DFT results

Crystal & Space group & Functional & Valence-band spin splitting Δ$_v$ [meV] & Linear spin-splitting coefficient for holes [eV Å] & Magnitude of the conduction-band spin splitting [meV] & Spin-splitting coefficient α$_{CB}$ [eV Å] \\
\hline
K$_7$Cu$_3$O$_8$ & P-1, No. 2 & r²SCAN + SOC & 0.00 & 0.00 & 0.00 & 0.00 \\